At the PBE0-D3(BJ)//ωB97X-D3(BJ) level, the gas-phase protolysis MoH2Cp2 + N2H4 → MoH2(NH2NH)Cp + CpH (remark: the same calculation in ωB97M-V missed its lab check on transition metals' reaction enthalpies) shows a 298 K reaction enthalpy of 147.5 kJ/mol.